DFT results

With HISS+SOC, we obtain for monoclinic Sc-Co-Zn-In compound Sc3Co6ZnIn2 (C2/m, monoclinic) a mean atomic volume of 14 Å^3/atom.
With AM05, we obtain for monoclinic Ge2O7SrZr (C2, monoclinic) a one-third of the trace of the high-frequency dielectric tensor of 3.632 and a directionally averaged long-wavelength refractive index of 1.906.
With PET-OMAD-S (machine-learned potential), we obtain for rhombohedral Cd4S2SeTe (R3m, rhombohedral) (-0.75% uniaxial deformation along [1-100]) (remark: without LO-TO splitting) a maximum zone-center phonon frequency (no LO-TO splitting) of 288 cm-1.
With r2SCAN+D3(BJ), we obtain for triclinic ordered P2Se0.75S0.25 (P1, triclinic) a mass density of 3.078 g/cm3, a mean nearest-neighbour distance of 2.236 Å, a unit-cell parameter a of 5.725 Å, a b of 6.553 Å, a c of 7.996 Å and an average distance from Se to its 2 nearest neighbors of 2.293 Å.
With PBEsol, we obtain for Li4CuAsBrCl (Imm2) a hole effective mass m_h* harmonically averaged over directions of 0.899 m_0.
With PBEsol+DMFT, we obtain for tetragonal Sc-Co-Al compound ScCo3Al2 (P4/mmm, tetragonal) a largest local d moment surviving at long times in the paramagnet of 0.192 Bohr magnetons, a highest instantaneous on-site magnetic moment of the d electrons of 1.365 Bohr magnetons and a mass enhancement factor of 1.408.
Calculations on IrSF (P3m1) (at 6 GPa) with evGW0@r2SCAN yield a calculated electronic band gap of 2.3 eV.
Calculations on InAlS2 (Pnma) (on the lattice of InAlSe2) with LDA yield a calculated minimum direct band gap of 1.250 eV.
With HSE12, we obtain for rhombohedral Ti-Mo-Rh-Cu compound Ti3Mo3RhCu (R3, rhombohedral) a calculated electronic band gap of 0.0 eV.
Calculations on tetragonal Ti-Mo-Ir-Co compound TiMoIr3Co3 (P-4m2, tetragonal) with r2SCAN-L yield a mean atomic volume of 13 Å^3/atom.
Calculations on NbVF6 (I4/mmm) (+0.5% uniaxial strain along [110]) with CHGNet 0.3.0 (machine-learned potential) yield a max. Γ phonon freq. (computed cell) of 452.2 cm-1, a total energy per atom referenced to zero strain of 0.196 meV per atom and a longitudinal stress in uniaxial tension (+) or compression (−) of 0.732 GPa.
With PBEsol, we obtain for tetragonal AsB5N4 (I-4, tetragonal) a static k value of 8.
Calculations on monoclinic PdS3Si (C2/m, monoclinic) with r2SCANh yield a calculated electronic band gap of 2.1 eV.
Calculations on orthorhombic Hf-Zr-V-Sn compound Hf3ZrV4Sn4 (Amm2, orthorhombic) with PBEsol yield a heat of formation of -0.3 eV atom⁻¹.
With M06-2X, we obtain for trigonal AlAsPTl (P3m1, trigonal) (with the lattice vectors of InAlPAs) a calculated minimum direct band gap of 2.841 eV.
Calculations on W2IrNi (P4/mmm) with LDA yield a near-Fermi-level density of states (DOS, window half-width ≈ 0.2 eV) of 0.821 states/eV per atom and an average band velocity magnitude at E_F of 4.199 10⁵ m/s.
With r2SCAN+SOC, we obtain for orthorhombic tantalum phosphide Ta3P5 (Cmcm, orthorhombic) (+3% biaxial (010) strain at constant perpendicular cell length) a calculated electronic band gap of 0.0 eV.
With HISS, we obtain for TiTaCu (P4/nmm) (at 9 GPa) a calculated electronic band gap of 0.0 eV.
Calculations on trigonal As3B2Ga4Sb3 (P3m1, trigonal) with r2SCAN yield a heat of formation of 0.1 eV atom⁻¹.
With SCAN+rVV10, we obtain for orthorhombic AlAs2Ga3P2 (Pmm2, orthorhombic) a heat of formation of -0.5 eV atom⁻¹.
With PBEsol, we obtain for trigonal Cd6S4SeTe (P3m1, trigonal) a stiffness matrix element C44 of 13.21 GPa, a VRH Poisson's ratio of 0.370, a longitudinal wave velocity of the polycrystalline aggregate of 3.796 km s⁻¹, a transverse sound velocity v_t of the polycrystalline aggregate of 1.722 km s⁻¹ and an elastic-constant Debye temperature T_D of 193.3 K.
With GFN1-xTB (tight binding), we obtain for 3R-molybdenum disulfide (R3m, rhombohedral) (uniaxial [11-20] strain of +3%, laterally clamped) (remark: doubtful: it relaxed to a cell whose proportions differ from the given one's by over 8%) a wavenumber of the lowest-lying optical phonon at the Brillouin zone centre (negative if imaginary) of 228.9 cm-1.
Calculations on tetragonal barium strontium nickel silicide BaSr3Ni4Si4 (I4mm, tetragonal) (at a pressure of 3 GPa) with PET-MAD-S 1.6 (machine-learned potential) yield a mean atomic volume of 21 Å^3/atom.
With r2SCAN, we obtain for YCuS2 (P2/m) a heat of formation of -1.6 eV atom⁻¹.
Calculations on Mg2SSe (I-42d) (-1% biaxial strain in the (001) plane) with r2SCAN (remark: without LO-TO splitting) yield a maximum zone-center phonon frequency (no LO-TO splitting) of 344 cm-1.
With r2SCAN, we obtain for orthorhombic Al2O3 (alumina) (Cmc21, orthorhombic) (+1% equibiaxial strain in (001)) a total energy per atom referenced to zero strain of 1.857 meV per atom and a direction-averaged in-plane stress σ_ip (positive for tension) of 2.515 GPa.
Calculations on TlPbTeBr (R3m) with PBEsol (remark: doubtful) yield a one-third of the trace of the high-frequency dielectric tensor of 10.28 and a directionally averaged long-wavelength refractive index of 3.206.
With PBEsol, we obtain for MgCu2GeSe4 (I-42m) (+3% uniaxial strain along [001]) a wavenumber of the lowest-lying optical phonon at the Brillouin zone centre (negative if imaginary) of 55.14 cm-1.
Calculations on rhombohedral BaCdO6Se2 (R-3, rhombohedral) with HSE06 yield a wavenumber of the lowest-lying optical phonon at the Brillouin zone centre (negative if imaginary) of 64.58 cm-1.
With r2SCAN, we obtain for orthorhombic AlAuGa2Ge2Sc3 (Amm2, orthorhombic) a resistivity ρ at 300 K of 90 μΩ cm.
Calculations on chalcopyrite magnesium silicon phosphide (-1% uniaxial deformation along [110]) with PBEsol yield a calculated electronic band gap of 1.2 eV. In the lab, unstrained MgSiP2 (chalcopyrite, I-42d) shows a band gap of 2.03 eV.
With PBEsol, we obtain for trigonal barium strontium niobium oxide Ba3SrNb2O9 (P-3m1, trigonal) (+2.4% biaxial (0001) strain at constant perpendicular cell length) a wavenumber of the lowest-lying optical phonon at the Brillouin zone centre (negative if imaginary) of -96.54 cm-1, a one-third of the trace of the high-frequency dielectric tensor of 4.488, a directionally averaged long-wavelength refractive index of 2.119 and a birefringence n_∥ − n_⊥ relative to the optic axis of -0.128.